4H-SiC in P6₃mc, no. 186, Cᵢ-C_Si, 4H polytype, charge +1, spin 1/2, on the quasi-cubic site of Si, about Cs symmetry, nucleus: Si with 4 C at 1.87 to 1.89 Å, 2.75 Å from the atom with the most spin, mean of 2 alike by r2SCAN on HSE06 geometries (remark: the isotropic part lacks core polarization) => isotropic HFCC of ²⁹Si -61.8 MHz, anisotropic ²⁹Si hyperfine constant b (A∥ = a + 2b) -4.90 MHz
zinc-blende SiGe in F-43m, vacancy of Ge next to interstitial H, an ordered alloy, net spin 1 μB at charge 0 and 0 μB at charge -1 by HISS (remark: the same atoms are lower as another defect; the spin is unsure; such barriers missed their lab check, and real ones can be far lower) => classical activation energy for electron capture at charge 0, from the CC diagram 0.75 eV, electron capture barrier from Marcus theory (initial charge state 0) 0.02 eV, ΔEb for h⁺ capture (Marcus), initial charge state -1 0.11 eV